First-principles data

compound	space group	method	theoretical minimum direct energy gap [eV]
Sr₂Ca₂Sb₂S	#139	r2SCAN+rVV10	1.414